Computed values

- Sr4SbAsO [I4mm], interstitial H, in the growth that favours it most: r2SCAN+rVV10 with HSE06 band edges formation energy with Fermi level at valence band top (charge +1) 0.41 eV, formation energy with Fermi level at valence band top (charge -1) 2.02 eV
- monoclinic Cu₂SnS₃, antimony-for-tin substitution, at the allowed chemical potentials that minimize its formation energy: r2SCAN with HSE06 band edges (remark: further charges may be stable) formation energy with Fermi level at valence band top (charge -1) 1.44 eV
- chalcopyrite CdSiSb₂, nickel-for-cadmium substitution, at the allowed chemical potentials that minimize its formation energy: r2SCAN+rVV10 with HSE06 band edges formation energy with Fermi level at valence band top (charge +2) 2.63 eV, formation energy with Fermi level at valence band top (charge +1) 2.13 eV, formation energy with Fermi level at valence band top (charge 0) 1.83 eV, formation energy with Fermi level at valence band top (charge -1) 2.12 eV, formation energy with Fermi level at valence band top (charge -2) 2.84 eV
- delafossite AgAlO2 [R-3m], C on O's site, in equilibrium with the phases into which the crystal would decompose: r2SCAN with HSE06 band edges formation energy with Fermi level at valence band top (charge +4) 8.70 eV, formation energy with Fermi level at valence band top (charge +3) 9.18 eV, formation energy with Fermi level at valence band top (charge +2) 9.18 eV, formation energy with Fermi level at valence band top (charge +1) 8.68 eV, formation energy with Fermi level at valence band top (charge 0) 9.60 eV, formation energy with Fermi level at valence band top (charge -1) 11.92 eV
- Cu₂ZnSiSe₂S₂ [No. 5], phosphorus-for-silicon substitution, at the allowed chemical potentials that minimize its formation energy: r2SCAN with HSE06 band edges formation energy with Fermi level at valence band top (charge +1) 1.29 eV, formation energy with Fermi level at valence band top (charge 0) 2.48 eV, formation energy with Fermi level at valence band top (charge -1) 3.94 eV, formation energy with Fermi level at valence band top (charge -2) 6.25 eV, formation energy with Fermi level at valence band top (charge -3) 8.88 eV
- AgCuAl₂O₄ [No. 187], strontium-for-silver substitution, at the allowed chemical potentials that minimize its formation energy: r2SCAN with HSE06 band edges (remark: further charges may be stable) formation energy with Fermi level at valence band top (charge +1) 2.86 eV
- AgIn₂PSe₂ [No. 119], nitrogen-for-selenium substitution, at the allowed chemical potentials that minimize its formation energy: r2SCAN+rVV10 with HSE06 band edges (remark: further charges may be stable) formation energy with Fermi level at valence band top (charge +1) 3.98 eV, formation energy with Fermi level at valence band top (charge 0) 3.25 eV, formation energy with Fermi level at valence band top (charge -1) 3.75 eV
- YBO2Se [Cmc21], Mg on Y's site, in the growth that favours it most: r2SCAN with HSE06 band edges (remark: further charges may be stable) formation energy with Fermi level at valence band top (charge 0) 1.89 eV, formation energy with Fermi level at valence band top (charge -1) 2.80 eV